DFT results

According to HSE, a freestanding sheet of pyrochroite H2MnO2 (thickness of 2 layers) (remark: not the ground state) has a maximum atom-resolved spin moment of 4.609 Bohr magnetons.

At the GGA-PBEsol level, the zirconium tin oxide ZrSnO4 (Pmma, orthorhombic) shows a largest normal-mode wavenumber at the simulation cell's Brillouin-zone center of 932.5 cm-1.

According to GGA-PBEsol, the lithium indium sulfide LiInS2 (R3m, rhombohedral) has a reciprocal of the direction-averaged inverse hole effective mass of 0.792 mₑ.

At the PBE0 level, a (100)-oriented surface of aluminum gallium nitride AlGaN2 (P-4m2, tetragonal) (film 11.0 angstroms in thickness) shows a calculated lowest direct bandgap of 4.202 eV.

According to GGA-PBE, the (001) surface of MnP-type NiSi (Pnma) (14.0 Å film) has an average DOS within approximately ±0.2 eV of the Fermi level of 0.406 states/eV per atom.

At the r²SCAN+D3(BJ) level, a (10-10) thin film of SiO2 (roughly 7 Å in thickness, outermost O sites occupied by S) shows a VBM depth below vacuum of 6.91 eV.

At the r²SCAN+rVV10 level, the (010) surface of Mg2HgZnO4 (Amm2) (15.9 Å film) shows an electron affinity of 5.11 eV.

At the PBE+D3(BJ) level, a freestanding sheet of platinum sulfide PtS2 (P-3m1, trigonal) (thickness of 4 layers) shows an effective mass of electrons of 0.37 mₑ.

At the GGA-PBE level, the (100) AuCoGeSi surface (Pmn2_1, orthorhombic) (film 7.1 angstroms in thickness) shows an electron work function of 4.66 eV.

According to WC, the (11-20) hexagonal GaP surface (film 5.8 angstroms in thickness) (remark: doubtful: it includes the strain energy of another functional's geometry) has a specific surface energy of 0.85 J/m^2. When GaP (zinc-blende, F-43m) is measured, the surface energy is 1.9 J/m² ((110) face).

According to GGA-PBEsol, Au6SbAsS6 (R3, rhombohedral) has a calculated energy gap of 1.02 eV.

According to GGA-PBE, neutral interstitial H in intermetallic TiNbAl6 (C2/m, monoclinic) (24-atom host supercell, chemical potentials taken from the elemental phases) (remark: doubtful: it includes the strain energy of another functional's geometry) has an energy of formation of 0.34 eV.